First-principles data

amorphous InGaZnO4 with one O atom replaced by F, at an O site originally bonded to Ga at 1.83 Å, Ga at 1.85 Å, Zn at 1.96 Å; DFT (r2SCAN) (remark: a learned potential made the glass; not checked against measurements; one site in one model; includes a lasting rearrangement of the glass); Fermi level, counted upwards from the conduction band minimum, at which the ion takes two electrons and parts into a neutral O vacancy and a distant ion (charge +1) 0.53 eV